Calculated properties

the gas-phase reaction Rh(allyl)3 + H2 → Rh(allyl)2H + propene
functional: transition-state theory on PBE0-D3(BJ)
remark: not checked against measurements; oxidative addition wasn't searched
decadic logarithm of the rate per molecule (s⁻¹) at T = 200 °C with 100 Pa of the co-reactant: -5.7
decadic logarithm of the rate per molecule (s⁻¹) at T = 300 °C with 100 Pa of the co-reactant: -4.0
decadic logarithm of the rate per molecule (s⁻¹) at T = 400 °C with 100 Pa of the co-reactant: -2.9

gas-phase reaction BiMe3 + H2O → BiMe2(OH) + CH4
functional: transition-state theory on PBE0-D3(BJ)
remark: not checked against measurements; the barrier from the reactants' complex may be much higher
decadic logarithm of the rate per molecule (s⁻¹) at T = 200 °C with 100 Pa of the co-reactant: -13.2
decadic logarithm of the rate per molecule (s⁻¹) at T = 300 °C with 100 Pa of the co-reactant: -10.4
decadic logarithm of the rate per molecule (s⁻¹) at T = 400 °C with 100 Pa of the co-reactant: -8.3

the gas-phase reaction BiEt3 + NH3 → BiEt2(NH2) + C2H6
functional: transition-state theory on CCSD(T)//PBE0-D3(BJ)
remark: not checked against measurements; the barrier from the reactants' complex may be much higher
decadic logarithm of the rate per molecule (s⁻¹) at T = 200 °C with 100 Pa of the co-reactant: -18.5
decadic logarithm of the rate per molecule (s⁻¹) at T = 300 °C with 100 Pa of the co-reactant: -14.8
decadic logarithm of the rate per molecule (s⁻¹) at T = 400 °C with 100 Pa of the co-reactant: -12.1

gas-phase reaction Ge(NMe2)4 + H2S → Ge(NMe2)3(SH) + HNMe2
functional: transition-state theory on ωB97M-V//PBE0-D3(BJ)
remark: not checked against measurements; the barrier from the reactants' complex may be much higher
decadic logarithm of the rate per molecule (s⁻¹) at T = 200 °C with 100 Pa of the co-reactant: -5.3
decadic logarithm of the rate per molecule (s⁻¹) at T = 300 °C with 100 Pa of the co-reactant: -4.0
decadic logarithm of the rate per molecule (s⁻¹) at T = 400 °C with 100 Pa of the co-reactant: -3.1

gas-phase reaction AlMeCl2 + HF → AlMeFCl + HCl
functional: transition-state theory on CCSD(T)//PBE0-D3(BJ)
remark: not checked against measurements; the saddle lies below the separated products; the reactants first form a complex; the barrier from the reactants' complex may be much higher
decadic logarithm of the rate per molecule (s⁻¹) at T = 200 °C with 100 Pa of the co-reactant: 6.5
decadic logarithm of the rate per molecule (s⁻¹) at T = 300 °C with 100 Pa of the co-reactant: 5.9
decadic logarithm of the rate per molecule (s⁻¹) at T = 400 °C with 100 Pa of the co-reactant: 5.5

gas-phase reaction Co(Me-amd)3 + H2O → Co(OH)(Me-amd)2 + HMe-amd, Me-amd: N,N'-dimethylacetamidinato
functional: transition-state theory on r²SCAN-D4//PBE0-D3(BJ)
remark: not checked against measurements; the saddle lies below the separated products; the program warned about an electronic state; the products need a change of spin; the barrier from the reactants' complex may be much higher
decadic logarithm of the rate per molecule (s⁻¹) at T = 200 °C with 100 Pa of the co-reactant: -2.7
decadic logarithm of the rate per molecule (s⁻¹) at T = 300 °C with 100 Pa of the co-reactant: -1.8
decadic logarithm of the rate per molecule (s⁻¹) at T = 400 °C with 100 Pa of the co-reactant: -1.2

gas-phase reaction Zr(MeCp)2Me(OMe) + HF → Zr(MeCp)2F(OMe) + CH4
functional: transition-state theory on r²SCAN-D4//PBE0-D3(BJ)
remark: not checked against measurements; the reactants first form a complex; the barrier from the reactants' complex may be much higher
decadic logarithm of the rate per molecule (s⁻¹) at T = 200 °C with 100 Pa of the co-reactant: 3.7
decadic logarithm of the rate per molecule (s⁻¹) at T = 300 °C with 100 Pa of the co-reactant: 3.5
decadic logarithm of the rate per molecule (s⁻¹) at T = 400 °C with 100 Pa of the co-reactant: 3.3

gas-phase reaction GaH3 + NH3 → GaH2(NH2) + H2
functional: transition-state theory on CCSD(T)//PBE0-D3(BJ)
remark: not checked against measurements; the barrier from the reactants' complex may be much higher
decadic logarithm of the rate per molecule (s⁻¹) at T = 200 °C with 100 Pa of the co-reactant: -4.0
decadic logarithm of the rate per molecule (s⁻¹) at T = 300 °C with 100 Pa of the co-reactant: -2.7
decadic logarithm of the rate per molecule (s⁻¹) at T = 400 °C with 100 Pa of the co-reactant: -1.8

gas-phase reaction SiHMe(OEt)2 + H2O → SiH(OH)(OEt)2 + CH4
functional: transition-state theory on ωB97M(2)//PBE0-D3(BJ)
remark: not checked against measurements; the barrier from the reactants' complex may be much higher
decadic logarithm of the rate per molecule (s⁻¹) at T = 200 °C with 100 Pa of the co-reactant: -17.9
decadic logarithm of the rate per molecule (s⁻¹) at T = 300 °C with 100 Pa of the co-reactant: -14.6
decadic logarithm of the rate per molecule (s⁻¹) at T = 400 °C with 100 Pa of the co-reactant: -12.2

gas-phase reaction SbBr3 + H2O → SbBr2(OH) + HBr
functional: transition-state theory on ωB97M(2)//PBE0-D3(BJ)
remark: not checked against measurements; the saddle lies below the separated products; the barrier from the reactants' complex may be much higher
decadic logarithm of the rate per molecule (s⁻¹) at T = 200 °C with 100 Pa of the co-reactant: -2.8
decadic logarithm of the rate per molecule (s⁻¹) at T = 300 °C with 100 Pa of the co-reactant: -1.8
decadic logarithm of the rate per molecule (s⁻¹) at T = 400 °C with 100 Pa of the co-reactant: -1.1

gas-phase reaction SnBr4 + H2O → SnBr3(OH) + HBr
functional: transition-state theory on ωB97M-V//PBE0-D3(BJ)
remark: not checked against measurements; the barrier from the reactants' complex may be much higher
decadic logarithm of the rate per molecule (s⁻¹) at T = 200 °C with 100 Pa of the co-reactant: -5.3
decadic logarithm of the rate per molecule (s⁻¹) at T = 300 °C with 100 Pa of the co-reactant: -3.7
decadic logarithm of the rate per molecule (s⁻¹) at T = 400 °C with 100 Pa of the co-reactant: -2.6

gas-phase reaction LaMe3 + NH3 → LaMe2(NH2) + CH4
functional: transition-state theory on ωB97M(2)//PBE0-D3(BJ)
remark: not checked against measurements; the reactants first form a complex; the barrier from the reactants' complex may be much higher
decadic logarithm of the rate per molecule (s⁻¹) at T = 200 °C with 100 Pa of the co-reactant: 7.0
decadic logarithm of the rate per molecule (s⁻¹) at T = 300 °C with 100 Pa of the co-reactant: 6.2
decadic logarithm of the rate per molecule (s⁻¹) at T = 400 °C with 100 Pa of the co-reactant: 5.7

gas-phase reaction SiMe2(NMe2)2 + H2O → SiMe(NMe2)2(OH) + CH4
functional: transition-state theory on ωB97M-V//PBE0-D3(BJ)
remark: not checked against measurements; the barrier from the reactants' complex may be much higher
decadic logarithm of the rate per molecule (s⁻¹) at T = 200 °C with 100 Pa of the co-reactant: -19.5
decadic logarithm of the rate per molecule (s⁻¹) at T = 300 °C with 100 Pa of the co-reactant: -15.8
decadic logarithm of the rate per molecule (s⁻¹) at T = 400 °C with 100 Pa of the co-reactant: -13.2

the gas-phase reaction SeI2 + NH3 → SeI(NH2) + HI
functional: transition-state theory on PBE0-D3(BJ)
remark: not checked against measurements; the saddle lies below the separated products; the barrier from the reactants' complex may be much higher
decadic logarithm of the rate per molecule (s⁻¹) at T = 200 °C with 100 Pa of the co-reactant: -4.2
decadic logarithm of the rate per molecule (s⁻¹) at T = 300 °C with 100 Pa of the co-reactant: -3.0
decadic logarithm of the rate per molecule (s⁻¹) at T = 400 °C with 100 Pa of the co-reactant: -2.2

gas-phase reaction MoO2F2 + NH3 → MoO2F(NH2) + HF
functional: transition-state theory on ωB97M(2)//PBE0-D3(BJ)
remark: not checked against measurements; the saddle lies below the separated products; the barrier from the reactants' complex may be much higher
decadic logarithm of the rate per molecule (s⁻¹) at T = 200 °C with 100 Pa of the co-reactant: -2.1
decadic logarithm of the rate per molecule (s⁻¹) at T = 300 °C with 100 Pa of the co-reactant: -1.2
decadic logarithm of the rate per molecule (s⁻¹) at T = 400 °C with 100 Pa of the co-reactant: -0.6

gas-phase reaction RuCpEt(CO)2 + H2O → RuCp(OH)(CO)2 + C2H6
functional: transition-state theory on ωB97M-V//PBE0-D3(BJ)
remark: not checked against measurements; the barrier from the reactants' complex may be much higher
decadic logarithm of the rate per molecule (s⁻¹) at T = 200 °C with 100 Pa of the co-reactant: -22.0
decadic logarithm of the rate per molecule (s⁻¹) at T = 300 °C with 100 Pa of the co-reactant: -17.7
decadic logarithm of the rate per molecule (s⁻¹) at T = 400 °C with 100 Pa of the co-reactant: -14.7

gas-phase reaction Te(tBu)2 + NH3 → Te(tBu)(NH2) + isobutane
functional: transition-state theory on r²SCAN-D4//PBE0-D3(BJ)
remark: not checked against measurements; the barrier from the reactants' complex may be much higher
decadic logarithm of the rate per molecule (s⁻¹) at T = 200 °C with 100 Pa of the co-reactant: -21.0
decadic logarithm of the rate per molecule (s⁻¹) at T = 300 °C with 100 Pa of the co-reactant: -16.9
decadic logarithm of the rate per molecule (s⁻¹) at T = 400 °C with 100 Pa of the co-reactant: -14.0

gas-phase reaction RuCl3 + SiH4 → RuHCl2 + SiH3Cl
functional: transition-state theory on CCSD(T)//PBE0-D3(BJ)
remark: not checked against measurements; the program warned about an electronic state; the reactants first form a complex; oxidative addition wasn't searched
decadic logarithm of the rate per molecule (s⁻¹) at T = 300 °C with 100 Pa of the co-reactant: 6.3
decadic logarithm of the rate per molecule (s⁻¹) at T = 400 °C with 100 Pa of the co-reactant: 5.8

gas-phase reaction Cu(acac)2 + H2 → CuH(acac) + Hacac, acac: acetylacetonato
functional: transition-state theory on PBE0-D3(BJ)
remark: not checked against measurements; the saddle lies below the separated products; oxidative addition wasn't searched
decadic logarithm of the rate per molecule (s⁻¹) at T = 200 °C with 100 Pa of the co-reactant: -8.0
decadic logarithm of the rate per molecule (s⁻¹) at T = 300 °C with 100 Pa of the co-reactant: -5.8
decadic logarithm of the rate per molecule (s⁻¹) at T = 400 °C with 100 Pa of the co-reactant: -4.3

gas-phase reaction Si(NEtMe)4 + H2O → Si(NEtMe)3(OH) + HNEtMe
functional: transition-state theory on r²SCAN-D4//PBE0-D3(BJ)
remark: not checked against measurements; the barrier from the reactants' complex may be much higher
decadic logarithm of the rate per molecule (s⁻¹) at T = 200 °C with 100 Pa of the co-reactant: -9.6
decadic logarithm of the rate per molecule (s⁻¹) at T = 300 °C with 100 Pa of the co-reactant: -7.6
decadic logarithm of the rate per molecule (s⁻¹) at T = 400 °C with 100 Pa of the co-reactant: -6.2

gas-phase reaction AlEt2Cl + NH3 → AlEtCl(NH2) + C2H6
functional: transition-state theory on PBE0-D3(BJ)
remark: not checked against measurements; the barrier from the reactants' complex may be much higher
decadic logarithm of the rate per molecule (s⁻¹) at T = 200 °C with 100 Pa of the co-reactant: 2.0
decadic logarithm of the rate per molecule (s⁻¹) at T = 300 °C with 100 Pa of the co-reactant: 2.1
decadic logarithm of the rate per molecule (s⁻¹) at T = 400 °C with 100 Pa of the co-reactant: 2.2

the gas-phase reaction W(NtBu)2(NMe2)2 + HF → W(NtBu)2F(NMe2) + HNMe2
functional: transition-state theory on r²SCAN-D4//PBE0-D3(BJ)
remark: not checked against measurements; the reactants first form a complex; the barrier from the reactants' complex may be much higher
decadic logarithm of the rate per molecule (s⁻¹) at T = 200 °C with 100 Pa of the co-reactant: 5.6
decadic logarithm of the rate per molecule (s⁻¹) at T = 300 °C with 100 Pa of the co-reactant: 4.9
decadic logarithm of the rate per molecule (s⁻¹) at T = 400 °C with 100 Pa of the co-reactant: 4.5

gas-phase reaction Ga(iPr)3 + H2O → Ga(iPr)2(OH) + C3H8
functional: transition-state theory on CCSD(T)//PBE0-D3(BJ)
remark: not checked against measurements; the barrier from the reactants' complex may be much higher
decadic logarithm of the rate per molecule (s⁻¹) at T = 200 °C with 100 Pa of the co-reactant: -2.6
decadic logarithm of the rate per molecule (s⁻¹) at T = 300 °C with 100 Pa of the co-reactant: -1.8
decadic logarithm of the rate per molecule (s⁻¹) at T = 400 °C with 100 Pa of the co-reactant: -1.1

gas-phase reaction Zr(MeCp)2Me(OMe) + NH3 → Zr(MeCp)2(NH2)(OMe) + CH4
functional: transition-state theory on ωB97M(2)//PBE0-D3(BJ)
remark: not checked against measurements; the barrier from the reactants' complex may be much higher
decadic logarithm of the rate per molecule (s⁻¹) at T = 200 °C with 100 Pa of the co-reactant: -8.6
decadic logarithm of the rate per molecule (s⁻¹) at T = 300 °C with 100 Pa of the co-reactant: -6.7
decadic logarithm of the rate per molecule (s⁻¹) at T = 400 °C with 100 Pa of the co-reactant: -5.3